Sr6Nb7O21 in R-3, species: O2; r2SCAN; mean reaction energy for full O2 release: 10.12 eV per molecule; maximum mass loss as O2: 22.2 %